Calculated properties

When PbCd3SSe3 (P3m1) is calculated with M05, the calculated band gap is 2.80 eV.

We ran TM on Sn3Zr2SSe9 (P3m1) and found that its calculated band gap is 0.39 eV.

When LaInSe3 (R3m) is calculated with r²SCAN+D3(BJ), the calculated band gap is 0.90 eV.

We ran HSE06 on PbAg2GeO4 (I222) (at 4 GPa) and found that its calculated band gap is 1.98 eV.